DFT results

formula, system, theory, remark, stable charge from the valence band maximum to the conduction band minimum of In0.5Ga0.5As [e]
"V_As–Cl pair near the Al2O3/In0.5Ga0.5As(001) heterointerface, cation-terminated substrate", "2.0 Å inside In0.5Ga0.5As from interface 1, the cation-terminated top In0.5Ga0.5As (001) surface capped by Al2O3", HSE06, one site in one model; shallow levels aren't counted, 2